Simulation summary

TaNb2ReS8 (Imm2) | BEEF-vdW | density of states within about 0.4 eV of the Fermi level: 0.398 states/eV per atom
GeS2 (P4_2/nmc) | HSE06+D3 | calculated widest gap near the Fermi level: 2.407 eV | calculated gap between filled and empty levels: 2.407 eV [experiment: GeS2 (phase not stated): band gap = 3.4 eV]